Calculated properties

When a surface Mo atom (bonded to 10 Mo, and to S of the adsorbate; 0.1 Å above the adsorbate-free surface's top heavy atom; one of 2 alike) beside intact adsorbed EtSH on adsorbate-free Mo (110) facet (surface concentration Γ = 0.89 nm⁻²) is calculated with PBEsol ΔSCF on r2SCAN+rVV10 geometries (remark: its lab check passed, but had no case like this; at best metastable, as a reacted form is lower), the core-level Mo 3d5/2 binding energy (from the Fermi level, calibrated to one measured line) is 227.70 eV and the core-level Mo 3d5/2 binding-energy shift (relative to the substrate's own line) is -0.19 eV.